Computed values

r2SCAN molecular dynamics gives one impact of a neutral 5 eV O atom on a-Si3N4 with F and NH (rearranged structure) (normal incidence, impact parameter 1.77 Å to H (0.7 Å above the top) and 1.30 Å to N (at the top), slab at 0 K) (remark: the total energy wasn't well conserved; one trajectory, not a mean; a learned potential made the glass) a maximum Si recoil energy in the slab of 1.84 eV, a maximum N recoil energy in the slab of 0.78 eV, a maximum F recoil energy in the slab of 0.17 eV and a maximum H recoil energy in the slab of 0.52 eV.